{"compound": "hexagonal La2O3", "space_group": "P-3m1", "system": "Mn on La's site, charge +2, spin 1, about C3v symmetry, nucleus: La with 7 O at 2.32 to 2.85 Å, 3.43 Å from the atom with the most spin, mean of 3 alike", "method": "DD-PBE0 on HSE06 geometries", "remark": "hardly checked against measurements for such a metal; the isotropic part lacks core polarization", "isotropic HFCC for lanthanum-139 [MHz]": 19.3, "lanthanum-139 axial hyperfine parameter b (with A∥ = a + 2b) [MHz]": 2.52}